First-principles data

PBEsol predicts that Rh2O3(II)-type Fe2O3 (under uniaxial strain of +1% in the [100] direction) (remark: doubtful) has an energy relative to the unstrained cell of 1.097 meV/atom and a uniaxial stress, positive in tension of 4.399 GPa.
rigid-ion Morse (force field) gives orthorhombic ZrCaO3 (space group #62) (+1.6% strain along [010], no Poisson relaxation) an energy relative to the unstrained cell of 3.461 meV/atom and a uniaxial stress, positive in tension of 5.254 GPa.
rSCAN gives hexagonal Li3Sb (space group P63/mmc) (+3.6% biaxial strain in the (0001) plane) an energy relative to the unstrained cell of 12.41 meV/atom and a mean in-plane stress, positive in tension of 2.688 GPa.
r2SCAN+D3(BJ) predicts that SbS (space group #164) (+0.5% (0001) biaxial strain) has an energy relative to the unstrained cell of 0.363 meV/atom and a mean in-plane stress, positive in tension of 0.453 GPa.
PET-OMat-S+D3(BJ) (machine-learned potential) gives LiRb2AsF6 (space group #225) (-3.6% strain along [001], no Poisson relaxation) an energy relative to the unstrained cell of 4.052 meV/atom and a uniaxial stress, positive in tension of -2.622 GPa.
MACE-MPA-0 (machine-learned potential) predicts that ordered In0.5Ga0.5P0.5As0.5 (space group #8) (under uniaxial strain of +1% in the [001] direction) has an energy relative to the unstrained cell of 0.611 meV/atom and a uniaxial stress, positive in tension of 0.775 GPa.
PBEsol gives ordered Cd0.125Hg0.375Mg0.5S0.25Se0.75 (space group #8) (under uniaxial strain of -1% in the [010] direction) an energy relative to the unstrained cell of 0.368 meV/atom and a uniaxial stress, positive in tension of -0.425 GPa.
BKS (force field) gives moganite (SiO2) (+3% strain along [100], no Poisson relaxation) (remark: doubtful) an energy relative to the unstrained cell of 4.849 meV/atom and a uniaxial stress, positive in tension of 4.215 GPa.